Simulation summary

TASK on r2SCAN geometries predicts that GaP (F-43m) with Si replacing 3.12% of the P atoms (7.7×10²⁰ cm⁻³) (periodic charge-neutral doping, pristine r2SCAN lattice constants, SOC not included) (remark: not checked against measurements) has a number of valence-band holes per acceptor of 1. r2SCAN on r2SCAN+rVV10 geometries predicts that N-substituted 2H-MoS$_2$ (P63/mmc, 1.56% of S replaced, N_N = 5.8×10²⁰ cm⁻³) (bulk layered structure, periodically repeated neutral impurities, r2SCAN+rVV10 lattice of the pure host, spin-orbit coupling not included) (remark: not checked against measurements) has a number of valence-band holes per acceptor of 1. TASK on r2SCAN geometries gives P-4m2 Si$_3$Ge with 2.5×10²⁰ Ga atoms/cm³ occupying 0.694% of the Si positions (ordered alloy, periodic neutral dopants, site beside 2 Si and 2 Ge, undoped r2SCAN lattice, site symmetry mm2, no SOC) (remark: not checked against measurements; another form is close in energy, and other methods may prefer it) a number of valence-band holes per acceptor of 1. LAK on r2SCAN geometries predicts that AlSb (F-43m) with C replacing 1.56% of the Sb atoms (2.7×10²⁰ cm⁻³) (neutral dopant repeated periodically, cell clamped at the dopant-free r2SCAN+rVV10 lattice, SO coupling ignored) (remark: not checked against measurements) has a number of valence-band holes per acceptor of 1. r2SCAN gives InSb (F-43m) with Be replacing 3.12% of the In atoms (4.5×10²⁰ cm⁻³) (neutral dopant repeated periodically, cell clamped at the dopant-free r2SCAN+rVV10 lattice, SO coupling ignored) (remark: not checked against measurements) a number of valence-band holes per acceptor of 1.